First-principles data

hexagonal Rh6CaSb4 (space group P-6m2) by r2SCAN -> unscreened plasma energy of free electrons 2.99 eV, least unscreened plasma energy over polarisations 2.91 eV, lowest plasmon 18.72 eV, sunlight absorbed by an opaque piece 48 %, daylight through a 10 nm film 22 %, width of hyperbolic range 0.00 eV
monoclinic Y3Ca2Te6 (space group C2/m) by r2SCAN+rVV10 -> unscreened plasma energy of free electrons 2.66 eV, least unscreened plasma energy over polarisations 2.37 eV, lowest plasmon 1.01 eV, interband onset 2.40 eV, width of clear window above plasmon 1.39 eV, sunlight absorbed by an opaque piece 73 %